{"formula": "Ta₄N₃ (tantalum nitride)", "sg": "I4/mmm, No. 139", "case": "Ni diffusion by exchange with a vacancy, ordered alloy, substitutional on Ta sites and paired with V_Ta, chemical-potential limits at the pure elements or where vacancies form spontaneously, no competing phases considered", "xc": "RPBE on r2SCAN geometries", "remark": "the same calculation in r2SCAN missed its lab check; diffusion in real samples may be far faster", "Ta-rich activation energy for diffusion via equilibrium vacancies [eV]": 3.77, "N-rich activation energy for diffusion via equilibrium vacancies [eV]": 3.68}